Q: What does Boltzmann equation in PET-MAD, on a structure that the potential relaxed and DFT didn't give for monoclinic BaLaMgTaO6 [#4] (temperature: 600)?
A: The avg. phonon linewidth/frequency (600 K, BTE, ML potential) is 8.24 %.